Relaxed structures from a DFT study of Sn on Zn's site near the interface of amorphous Al2O3 on amorphous InGaZn4O7

They can include metastable forms and reference structures, such as a clean host or a free molecule. Learned potentials proposed many of the starting structures, and made any amorphous part.

A periodic cell (Al52Ga11In11O155SnZn43), relaxed in r2SCAN:
273
Lattice="11 0 0 0 11 0 0 0 25.5228" pbc="T T T"
Al 3.614 1.346 0.035
Zn 3.534 4.4 0.024
O 5.481 3.872 0.115
Zn 0.544 1.321 0.165
O 8.565 7.74 0.153
Al 10.675 4.577 0.325
Ga 6.662 0.47 0.395
Zn 2.24 6.957 0.363
Zn 10.522 7.9 0.426
Zn 5.071 8.576 0.356
In 7.561 5.816 0.636
O 7.026 9.714 0.551
O 3.196 8.832 0.773
Zn 8.642 2.348 1.349
O 2.973 5.595 1.441
O 5.989 7.184 1.447
O 3.973 1.847 1.702
O 10.403 1.534 1.787
O 6.849 1.3 2.041
O 7.729 3.983 1.996
O 10.82 4.471 2.115
O 0.843 7.614 2.085
In 7.748 8.439 2.099
In 5.677 3.262 2.203
Zn 4.443 6.478 2.423
Zn 1.322 5.695 2.583
O 8.672 6.595 2.567
Zn 2.36 8.878 2.603
Zn 10.725 10.895 2.763
Ga 2.978 1.024 3.04
O 9.508 9.365 2.989
O 1.687 10.667 3.048
Zn 0.272 2.784 3.141
O 4.775 4.804 3.373
Zn 10.465 7.633 3.53
In 8.887 4.79 3.632
O 3.768 7.898 3.636
O 6.844 9.619 3.581
Sn 6.319 0.586 3.848
O 2.098 2.464 3.804
O 4.358 0.141 3.918
O 5.956 2.51 4.276
O 1.842 5.532 4.486
Zn 5.325 8.705 4.506
O 10.145 3.334 4.706
Ga 8.812 10.002 4.669
O 10.327 0.19 4.794
In 3.235 3.931 4.779
Zn 5.737 5.637 4.851
O 0.861 8.386 4.88
O 9.889 6.328 5.054
Zn 2.552 7.345 5.114
Zn 1.054 10.312 5.144
O 7.718 0.397 5.313
O 7.569 4.973 5.316
O 6.332 7.302 5.557
In 0.281 4.817 5.808
Zn 4.2 0.338 5.891
Zn 9.556 1.677 5.911
Ga 8.116 6.828 5.934
O 8.858 8.664 5.889
O 4.677 4.529 6.122
O 5.28 9.752 6.13
In 6.519 3.218 6.242
O 2.366 0.151 6.264
In 10.714 7.931 6.648
O 1.849 3.592 6.652
O 3.275 7.796 6.852
O 5.413 1.427 6.993
Zn 6.734 10.84 7.005
Zn 1.575 1.661 7.07
O 8.209 2.334 7.191
Zn 5.34 8.212 7.31
O 0.597 6.166 7.464
O 10.75 1.511 7.606
O 0.677 9.442 7.607
Zn 2.636 9.553 7.593
O 8.735 6.864 7.751
Zn 4.725 5.102 7.988
Zn 2.382 6.782 8.226
O 6.3 4.032 8.251
Ga 2.011 3.856 8.526
O 5.603 6.765 8.534
O 6.787 9.622 8.489
Zn 4.285 1.191 8.584
Zn 9.746 2.872 8.575
Zn 0.006 10.883 8.674
O 2.616 2.137 8.889
Zn 7.054 2.355 8.859
Zn 7.332 5.638 8.875
O 3.873 10.297 8.907
Zn 10.28 5.713 8.967
O 3.157 5.138 9.14
In 8.407 8.499 9.168
O 0.445 4.001 9.447
O 8.826 4.465 9.355
O 2.376 7.764 9.839
O 9.512 10.165 9.758
O 5.713 1.399 9.944
O 8.616 2.051 10.117
Zn 5.737 10.237 10.124
O 10.431 7.167 10.248
O 1.19 10.998 10.258
O 7.539 7.083 10.437
Zn 5.535 7.283 10.396
In 2.871 9.632 10.711
Ga 8.573 0.394 10.894
In 2.163 1.727 10.979
Ga 1.086 7.29 11.034
Ga 8.456 3.696 11.129
Zn 3.481 5.129 11.222
O 6.627 3.915 11.346
O 4.784 8.85 11.253
Ga 5.429 2.489 11.394
Zn 0.441 4.417 11.398
Zn 10.818 10.02 11.423
O 7.165 10.428 11.433
O 3.729 3.208 11.536
Zn 8.99 6.96 11.748
O 3.509 0.341 11.816
O 9.634 4.963 11.849
O 4.952 6.152 11.948
O 1.719 5.804 12.042
O 1.21 8.827 12.041
O 9.806 0.433 12.246
O 0.748 2.679 12.183
O 9.413 8.652 12.661
Zn 6.485 5.318 12.764
O 8.468 2.658 12.889
Zn 4.751 7.851 12.985
Zn 7.762 9.576 13.049
O 5.65 1.645 13.132
Ga 10.201 2.014 13.159
Al 4.142 0.55 13.42
O 8.009 6.243 13.611
Zn 0.029 8.596 13.689
Zn 9.679 5.307 13.8
O 3.021 7.547 13.872
Zn 4.317 3.285 14.025
Al 2.016 6.089 14.009
Ga 7.121 2.441 14.112
Zn 1.598 2.695 14.145
O 6.345 8.325 14.11
O 2.73 4.445 14.219
O 0.233 6.682 14.23
O 3.216 1.674 14.305
O 6.193 4.09 14.325
O 4.238 9.995 14.325
O 10.523 3.744 14.389
O 0.22 1.28 14.451
O 7.215 10.641 14.613
O 1.25 9.64 14.831
Al 2.87 8.935 14.933
Al 7.576 7.319 14.97
Al 5.791 9.766 15.251
Al 0.379 0.008 15.561
O 7.805 1.899 15.758
O 9.044 7.832 15.842
Al 8.139 0.192 15.971
Al 5.898 4.781 16.045
O 4.357 5.708 15.996
O 1.84 6.024 15.988
O 9.723 10.429 15.951
O 4.593 3.26 16.138
Al 10.758 3.775 16.105
Al 2.974 4.443 16.131
Al 0.201 6.715 16.055
O 6.841 6.373 16.239
O 1.496 3.268 16.252
O 5.321 0.166 16.544
O 10.107 5.425 16.582
O 3.196 8.43 16.58
O 6.358 8.902 16.697
O 7.393 4.156 16.972
Al 9.736 8.972 16.961
O 0.908 0.531 17.076
Al 4.831 1.792 17.081
O 0.338 8.201 17.061
O 9.854 2.859 17.237
Al 3.505 6.503 17.386
Al 1.612 2.006 17.52
Al 7.957 2.538 17.518
Al 8.529 5.393 17.514
O 7.735 0.021 17.715
Al 6.417 7.468 17.795
Al 1.931 8.664 17.816
O 3.283 1.546 17.923
O 3.075 4.732 17.919
Al 6.075 10.253 17.965
O 6.159 2.332 18.189
O 5.016 6.569 18.427
O 7.775 6.613 18.572
O 2.418 7.204 18.612
O 9.474 9.433 18.659
O 2.223 10.039 18.835
O 1.09 2.944 18.92
O 8.774 1.908 19.093
Al 10.189 3.08 19.088
O 9.163 4.582 19.071
O 5.985 8.831 19.076
Al 8.934 0.144 19.228
Al 3.322 0.357 19.236
O 5.079 0.137 19.313
Al 2.504 4.187 19.468
Al 5.736 3.093 19.703
O 6.446 4.687 20.039
Al 10.001 8.501 20.048
O 3.936 3.099 20.088
O 1.127 5.3 20.051
Al 8.181 5.625 20.135
Al 5.183 5.927 20.062
O 0.727 8.414 20.136
O 10.671 0.256 20.248
Al 2.015 6.965 20.317
Al 1.178 10.148 20.406
O 9.355 6.983 20.455
O 7.748 10.805 20.547
O 3.561 5.575 20.621
Al 5.031 8.64 20.555
Al 6.094 0.339 20.836
O 2.439 0.432 20.779
O 10.515 3.037 20.932
O 3.303 8.337 20.968
O 5.903 2.062 21.135
O 5.845 7.153 21.176
Al 0.559 4.369 21.404
Al 10.736 1.434 21.65
O 9.514 9.185 21.629
O 5.294 9.982 21.649
Al 4.25 2.624 21.826
O 2.171 3.759 22.028
O 8.354 5.554 22.008
O 1.823 6.641 22.127
Al 9.026 7.297 22.173
Al 8.397 10.479 22.215
O 0.947 10.064 22.347
O 9.225 1.126 22.5
Al 3.273 5.332 22.489
Al 2.341 0.317 22.569
Al 2.963 8.065 22.738
O 3.952 1.145 22.759
O 4.699 4.081 22.786
O 1.055 1.61 22.924
O 10.777 4.823 22.943
O 6.831 0.315 23.001
O 7.624 7.938 22.984
O 4.2 6.823 23.148
Al 5.963 7.216 23.062
Al 8.951 4.582 23.314
O 10.428 7.494 23.268
O 7.538 3.389 23.359
Al 10.613 9.309 23.361
Al 5.053 10.557 23.368
Al 7.887 1.675 23.505
O 3.249 9.841 23.477
Al 0.81 6.356 23.645
Al 1.634 3.257 23.756
O 8.961 9.944 23.883
Al 6.025 4.222 23.964
O 2.268 5.085 24.073
O 5.744 8.856 24.085
O 6.521 5.882 24.193
O 1.932 7.86 24.22
Al 7.704 8.872 24.534
O 3.003 2.73 24.754
Al 2.116 9.565 25.002
O 5.032 0.401 25.061
O 0.38 3.156 25.081
O 9.068 4.725 25.096
O 0.292 9.542 25.075
O 8.012 1.502 25.237
O 0.338 6.144 25.415
O 2.176 0.313 25.506

A periodic cell (Al52Ga11In11O155SnZn43, charge +1, net moment 1 μB), relaxed in r2SCAN:
273
Lattice="11 0 0 0 11 0 0 0 25.5228" pbc="T T T"
O 2.179 0.303 0.028
Zn 3.54 4.395 0.026
Al 3.614 1.34 0.055
O 5.491 3.88 0.134
Zn 0.541 1.307 0.162
O 8.564 7.734 0.163
Al 10.675 4.576 0.331
Zn 2.269 6.935 0.332
Ga 6.67 0.468 0.391
Zn 10.529 7.902 0.414
Zn 5.073 8.575 0.355
In 7.558 5.817 0.628
O 7.024 9.711 0.556
O 3.199 8.813 0.78
Zn 8.653 2.351 1.348
O 2.971 5.59 1.449
O 5.995 7.177 1.459
O 3.98 1.842 1.725
O 10.41 1.537 1.81
O 6.856 1.295 2.046
O 7.739 3.983 2.012
O 10.81 4.475 2.129
O 0.829 7.62 2.095
In 7.75 8.443 2.095
In 5.684 3.252 2.204
Zn 4.44 6.477 2.418
Zn 1.312 5.717 2.568
O 8.682 6.613 2.599
Zn 2.346 8.877 2.599
Zn 10.746 10.893 2.788
O 9.5 9.384 2.984
Ga 2.972 1.01 3.05
Zn 0.281 2.788 3.141
O 1.688 10.662 3.064
O 4.772 4.795 3.368
Zn 10.442 7.638 3.529
In 8.896 4.796 3.635
O 3.76 7.89 3.636
O 6.831 9.614 3.577
Sn 6.306 0.577 3.841
O 2.105 2.466 3.807
O 4.354 0.13 3.928
O 5.945 2.499 4.274
O 1.839 5.527 4.473
Zn 5.316 8.693 4.504
O 10.158 3.337 4.715
Ga 8.795 10.003 4.658
O 10.313 0.189 4.809
In 3.232 3.935 4.766
Zn 5.731 5.62 4.846
O 0.829 8.361 4.885
O 9.884 6.298 5.07
Zn 2.533 7.355 5.105
O 7.703 0.396 5.301
O 7.562 4.957 5.309
Zn 0.992 10.274 5.266
O 6.319 7.283 5.549
In 0.291 4.819 5.801
O 8.845 8.641 5.846
Zn 4.2 0.309 5.904
Zn 9.555 1.673 5.919
Ga 8.099 6.816 5.931
O 4.665 4.511 6.115
O 5.293 9.738 6.128
In 6.514 3.2 6.237
O 2.37 0.165 6.265
O 1.841 3.602 6.648
In 10.677 7.902 6.659
O 3.26 7.805 6.84
O 5.411 1.415 6.99
Zn 6.736 10.835 7.009
Zn 1.583 1.666 7.077
O 8.203 2.321 7.186
Zn 5.339 8.214 7.318
O 0.589 6.152 7.461
O 0.64 9.502 7.489
O 10.753 1.526 7.6
Zn 2.615 9.547 7.613
O 8.742 6.88 7.741
Zn 4.724 5.09 7.986
O 6.3 4.029 8.234
Zn 2.389 6.768 8.208
Ga 2.008 3.858 8.528
O 5.597 6.757 8.526
O 6.79 9.608 8.482
Zn 4.285 1.187 8.59
Zn 9.745 2.863 8.587
Zn 0.002 10.888 8.666
O 2.615 2.139 8.872
Zn 7.052 2.36 8.864
Zn 7.327 5.633 8.881
O 3.869 10.293 8.899
Zn 10.273 5.705 8.983
O 3.152 5.146 9.127
In 8.405 8.497 9.203
O 8.819 4.457 9.345
O 0.439 4.003 9.439
O 9.517 10.17 9.742
O 2.304 7.815 9.774
O 5.716 1.391 9.941
O 8.61 2.048 10.114
Zn 5.731 10.227 10.121
O 10.404 7.184 10.229
O 1.19 10.997 10.238
O 7.531 7.062 10.434
Zn 5.53 7.266 10.396
In 2.868 9.63 10.715
Ga 8.57 0.389 10.889
In 2.159 1.722 10.975
Ga 1.065 7.301 11.012
Ga 8.449 3.691 11.135
Zn 3.473 5.118 11.244
O 4.773 8.835 11.24
O 6.619 3.915 11.332
Ga 5.423 2.486 11.392
Zn 0.439 4.415 11.402
Zn 10.819 10.029 11.428
O 7.179 10.388 11.407
O 3.719 3.199 11.49
O 3.511 0.338 11.807
O 9.63 4.962 11.839
Zn 8.976 6.954 11.763
O 4.948 6.146 11.947
O 1.712 5.816 12.011
O 1.21 8.829 12.03
O 9.803 0.438 12.236
O 0.743 2.676 12.171
O 9.416 8.656 12.645
Zn 6.478 5.309 12.769
O 8.46 2.655 12.882
Zn 4.752 7.848 12.989
O 5.65 1.639 13.121
Zn 7.764 9.575 13.053
Ga 10.198 2.016 13.162
Al 4.143 0.544 13.415
O 8.007 6.241 13.604
Zn 0.026 8.594 13.686
Zn 9.675 5.298 13.799
O 3.017 7.546 13.863
Al 2.009 6.09 14.014
Ga 7.119 2.434 14.114
Zn 1.597 2.69 14.145
Zn 4.321 3.278 14.058
O 6.349 8.325 14.105
O 2.728 4.444 14.202
O 0.223 6.677 14.211
O 3.217 1.672 14.292
O 6.192 4.084 14.326
O 4.238 9.989 14.319
O 0.227 1.266 14.435
O 10.515 3.729 14.383
O 7.213 10.644 14.607
O 1.248 9.632 14.826
Al 2.868 8.93 14.933
Al 7.578 7.315 14.971
Al 5.792 9.766 15.251
Al 0.377 0.001 15.557
O 7.805 1.897 15.757
O 9.058 7.823 15.832
O 9.72 10.423 15.947
Al 8.138 0.19 15.972
O 4.35 5.707 15.993
O 1.822 6.018 15.969
Al 0.181 6.716 16.043
O 4.591 3.259 16.144
Al 10.753 3.769 16.103
Al 2.96 4.451 16.129
Al 5.896 4.781 16.052
O 1.493 3.264 16.244
O 6.836 6.372 16.235
O 5.322 0.163 16.542
O 10.099 5.417 16.571
O 3.196 8.422 16.58
O 6.37 8.901 16.695
O 7.389 4.152 16.978
Al 9.735 8.968 16.962
O 0.908 0.527 17.069
Al 4.832 1.789 17.088
O 0.336 8.196 17.059
O 9.851 2.855 17.238
Al 3.515 6.503 17.395
Al 1.61 2.002 17.516
Al 7.955 2.532 17.523
Al 8.534 5.381 17.52
O 7.734 0.024 17.717
Al 6.422 7.465 17.796
Al 1.928 8.658 17.816
O 3.28 1.544 17.924
O 3.066 4.736 17.915
Al 6.076 10.249 17.963
O 6.158 2.329 18.196
O 5.024 6.56 18.429
O 7.781 6.608 18.57
O 2.423 7.203 18.617
O 9.472 9.43 18.661
O 2.218 10.035 18.835
O 1.09 2.942 18.916
O 8.775 1.906 19.099
Al 10.191 3.075 19.092
O 9.168 4.578 19.076
O 5.982 8.828 19.075
Al 8.934 0.142 19.232
Al 3.316 0.353 19.234
O 5.074 0.132 19.307
Al 2.501 4.183 19.461
Al 5.736 3.094 19.709
O 6.45 4.687 20.05
O 3.934 3.104 20.09
O 1.133 5.292 20.061
Al 8.184 5.621 20.138
Al 5.186 5.927 20.069
O 0.725 8.407 20.142
Al 9.999 8.499 20.051
O 10.67 0.249 20.255
Al 2.016 6.96 20.322
Al 1.179 10.141 20.407
O 9.35 6.982 20.462
O 3.564 5.578 20.631
Al 5.031 8.643 20.559
O 7.746 10.805 20.554
Al 6.089 0.338 20.822
O 2.438 0.431 20.781
O 10.524 3.03 20.938
O 3.302 8.34 20.976
O 5.896 2.058 21.141
O 5.843 7.157 21.183
Al 0.566 4.359 21.412
O 9.514 9.181 21.638
Al 10.738 1.426 21.656
O 5.296 9.988 21.653
Al 4.241 2.624 21.83
O 2.178 3.751 22.047
O 8.36 5.548 22.017
O 1.823 6.636 22.135
Al 9.025 7.293 22.178
Al 8.394 10.477 22.221
O 0.951 10.058 22.351
O 9.226 1.122 22.508
Al 3.275 5.332 22.494
Al 2.342 0.313 22.569
Al 2.961 8.068 22.741
O 3.948 1.147 22.771
O 4.699 4.077 22.8
O 1.054 1.601 22.943
O 6.834 0.311 23.028
O 10.784 4.812 22.957
O 7.624 7.93 22.993
Al 5.96 7.217 23.065
O 4.197 6.825 23.161
Al 8.956 4.576 23.319
O 10.424 7.49 23.281
O 7.541 3.386 23.373
Al 10.613 9.308 23.359
Al 5.054 10.566 23.371
Al 7.892 1.672 23.512
O 3.249 9.845 23.491
Al 0.806 6.351 23.647
Al 1.635 3.25 23.769
O 8.962 9.939 23.891
Al 6.027 4.218 23.968
O 2.273 5.086 24.088
O 5.746 8.857 24.09
O 6.516 5.881 24.204
O 1.926 7.864 24.223
Al 7.703 8.87 24.534
O 2.999 2.724 24.779
Al 2.118 9.564 25.011
O 5.033 0.402 25.076
O 0.379 3.149 25.101
O 9.068 4.721 25.107
O 0.293 9.55 25.079
O 8.025 1.503 25.248
O 0.344 6.14 25.427

A periodic cell (Al52Ga11In11O155SnZn43, charge +2), relaxed in r2SCAN:
273
Lattice="11 0 0 0 11 0 0 0 25.5228" pbc="T T T"
O 2.162 0.278 0.072
Zn 0.523 1.295 0.135
Al 3.598 1.314 0.054
O 5.492 3.871 0.145
Zn 3.536 4.339 0.054
Zn 2.38 6.829 0.181
O 8.554 7.704 0.19
Al 10.655 4.574 0.342
Ga 6.676 0.453 0.355
Zn 10.534 7.886 0.428
Zn 5.078 8.587 0.364
O 7.041 9.701 0.522
In 7.517 5.806 0.602
O 3.186 8.762 0.767
Zn 8.621 2.365 1.328
O 5.973 7.128 1.438
O 2.946 5.57 1.454
O 3.941 1.845 1.722
O 10.385 1.56 1.812
O 6.819 1.297 2.005
O 7.727 3.997 2.028
O 0.739 7.644 2.138
In 7.702 8.439 2.104
In 5.673 3.231 2.207
O 10.763 4.486 2.152
Zn 4.414 6.474 2.414
Zn 1.272 5.767 2.531
Zn 2.306 8.846 2.554
O 8.669 6.661 2.697
Zn 10.688 10.9 2.74
Ga 2.905 1.015 3.022
O 9.415 9.442 3.015
O 1.623 10.647 3.052
Zn 0.236 2.799 3.155
O 6.454 9.553 3.308
O 4.755 4.784 3.362
Zn 10.363 7.646 3.556
O 3.681 7.849 3.636
Sn 6.191 0.488 3.742
In 8.873 4.803 3.652
O 2.06 2.475 3.801
O 4.225 0.131 3.939
O 5.856 2.428 4.236
O 1.798 5.513 4.455
Zn 5.234 8.655 4.528
In 3.209 3.937 4.735
Ga 8.908 10.057 4.723
O 10.134 3.339 4.763
Zn 5.73 5.603 4.837
O 10.357 0.253 4.852
O 0.771 8.36 4.913
O 7.655 0.333 5.083
O 9.855 6.268 5.124
Zn 2.478 7.346 5.111
Zn 1.041 10.274 5.143
O 7.536 4.887 5.319
O 6.336 7.268 5.502
In 0.286 4.822 5.812
O 8.858 8.647 5.841
Zn 4.14 0.259 5.905
Ga 8.09 6.816 5.929
Zn 9.527 1.709 5.979
O 4.624 4.514 6.094
O 5.363 9.79 6.09
In 6.42 3.133 6.194
O 2.303 0.13 6.286
O 1.814 3.586 6.647
In 10.663 7.9 6.703
O 3.245 7.829 6.818
O 5.232 1.466 6.942
Zn 6.792 0.052 6.994
Zn 1.559 1.649 7.095
O 7.939 1.91 7.129
Zn 5.389 8.353 7.365
O 0.596 6.136 7.471
O 10.712 1.562 7.638
O 0.612 9.445 7.608
Zn 2.569 9.538 7.632
O 8.734 6.91 7.741
Zn 4.786 5.146 7.945
O 6.374 4.069 8.152
Zn 2.418 6.783 8.204
O 6.781 9.694 8.435
Ga 2.063 3.861 8.52
O 5.623 6.82 8.491
Zn 4.277 1.184 8.605
Zn 10.986 10.884 8.692
Zn 9.962 2.849 8.825
O 2.589 2.123 8.865
Zn 7.119 2.432 8.879
Zn 7.379 5.652 8.857
O 3.862 10.28 8.884
Zn 10.3 5.715 9.015
O 3.207 5.152 9.082
In 8.352 8.548 9.189
O 8.866 4.42 9.303
O 0.516 4.022 9.486
O 2.344 7.787 9.795
O 9.497 10.181 9.755
O 5.745 1.429 9.909
O 8.645 2.059 10.143
Zn 5.726 10.257 10.113
O 10.43 7.182 10.245
O 1.182 0.009 10.253
O 7.548 7.06 10.402
Zn 5.534 7.269 10.38
In 2.872 9.629 10.712
Ga 8.563 0.393 10.913
In 2.163 1.727 10.989
Ga 1.087 7.304 11.026
Ga 8.448 3.699 11.167
Zn 3.487 5.131 11.237
O 4.786 8.843 11.224
O 6.62 3.933 11.301
Ga 5.424 2.496 11.377
O 3.719 3.21 11.446
Zn 10.812 10.028 11.448
O 7.172 10.38 11.402
Zn 0.463 4.429 11.469
O 3.548 0.346 11.769
O 9.635 4.971 11.828
Zn 8.985 6.971 11.753
O 4.96 6.158 11.931
O 1.737 5.821 12.019
O 1.222 8.839 12.03
O 0.732 2.667 12.171
O 9.795 0.44 12.255
O 9.422 8.668 12.636
Zn 6.473 5.314 12.771
O 8.452 2.663 12.884
Zn 4.753 7.861 12.98
O 5.657 1.647 13.099
Zn 7.76 9.572 13.06
Ga 10.19 2.021 13.18
Al 4.158 0.54 13.391
O 8.007 6.25 13.589
Zn 0.025 8.589 13.693
Zn 9.671 5.31 13.806
O 3.025 7.548 13.863
Al 2.022 6.092 14.03
Ga 7.111 2.432 14.12
Zn 4.32 3.275 14.067
O 6.35 8.327 14.097
O 3.215 1.67 14.246
Zn 1.594 2.683 14.158
O 2.724 4.436 14.202
O 0.227 6.673 14.209
O 6.186 4.086 14.32
O 4.239 9.99 14.304
O 0.221 1.27 14.449
O 10.502 3.731 14.377
O 7.204 10.65 14.602
O 1.245 9.633 14.821
Al 2.868 8.934 14.931
Al 7.572 7.314 14.97
Al 5.786 9.767 15.25
Al 0.368 10.995 15.561
O 7.799 1.895 15.757
O 9.058 7.817 15.821
O 9.71 10.417 15.943
Al 8.13 0.187 15.972
O 4.343 5.696 15.995
O 1.821 6.015 15.971
Al 0.178 6.712 16.045
O 4.584 3.245 16.138
Al 10.742 3.761 16.101
Al 2.956 4.439 16.134
Al 5.891 4.779 16.053
O 1.485 3.257 16.242
O 6.827 6.368 16.227
O 5.312 0.156 16.539
O 10.094 5.411 16.566
O 3.192 8.424 16.577
O 6.369 8.896 16.689
O 7.382 4.147 16.975
Al 9.727 8.961 16.959
O 0.901 0.516 17.073
Al 4.824 1.781 17.093
O 0.331 8.194 17.055
O 9.843 2.847 17.237
Al 3.506 6.495 17.395
Al 1.599 1.994 17.518
Al 7.946 2.527 17.528
Al 8.53 5.372 17.521
O 7.723 0.022 17.716
Al 6.414 7.458 17.794
Al 1.923 8.654 17.812
O 3.27 1.54 17.924
O 3.061 4.725 17.917
Al 6.067 10.241 17.96
O 6.148 2.326 18.199
O 5.015 6.553 18.428
O 7.772 6.598 18.566
O 2.412 7.196 18.613
O 9.459 9.421 18.658
O 2.208 10.027 18.838
O 1.079 2.932 18.917
O 8.768 1.898 19.101
Al 10.183 3.066 19.094
O 9.159 4.568 19.075
O 5.97 8.821 19.072
Al 8.923 0.134 19.233
Al 3.302 0.349 19.235
O 5.061 0.126 19.302
Al 2.488 4.171 19.461
Al 5.724 3.087 19.714
Al 9.985 8.486 20.046
O 3.919 3.092 20.1
O 6.436 4.68 20.054
O 1.12 5.28 20.058
Al 8.172 5.608 20.135
Al 5.172 5.92 20.07
O 0.711 8.396 20.143
O 10.658 0.238 20.256
Al 1.998 6.949 20.316
Al 1.165 10.131 20.404
O 9.339 6.968 20.459
O 3.551 5.569 20.635
Al 5.014 8.637 20.554
O 7.733 10.796 20.555
Al 6.075 0.327 20.811
O 2.422 0.426 20.783
O 10.515 3.022 20.944
O 3.284 8.332 20.973
O 5.887 2.045 21.145
O 5.821 7.152 21.188
Al 0.55 4.357 21.415
O 9.496 9.165 21.635
Al 10.727 1.416 21.655
O 5.281 9.983 21.65
Al 4.236 2.606 21.833
O 8.348 5.537 22.016
O 2.153 3.754 22.069
O 1.8 6.618 22.135
Al 9.006 7.286 22.171
Al 8.382 10.464 22.22
O 0.938 10.045 22.352
O 9.215 1.11 22.504
Al 3.259 5.324 22.495
Al 2.329 0.301 22.568
Al 2.936 8.066 22.729
O 3.934 1.135 22.779
O 4.678 4.061 22.807
O 6.823 0.297 23.044
O 1.036 1.587 22.962
O 10.769 4.802 22.97
O 7.609 7.91 23.002
Al 5.936 7.216 23.066
O 4.17 6.822 23.17
Al 8.939 4.569 23.32
O 10.396 7.479 23.289
O 7.526 3.378 23.374
Al 10.601 9.296 23.36
Al 5.042 10.55 23.371
Al 7.882 1.665 23.5
O 3.23 9.838 23.499
Al 0.769 6.344 23.64
Al 1.616 3.241 23.775
O 8.957 9.924 23.888
Al 6.01 4.204 23.962
O 2.278 5.092 24.114
O 5.725 8.844 24.088
O 6.49 5.867 24.195
O 1.888 7.866 24.203
Al 7.709 8.848 24.535
O 2.978 2.699 24.781
Al 2.1 9.544 25.017
O 5.018 0.381 25.083
O 0.369 3.147 25.121
O 9.047 4.71 25.117
O 0.275 9.546 25.091
O 8.036 1.498 25.235
O 0.345 6.129 25.439
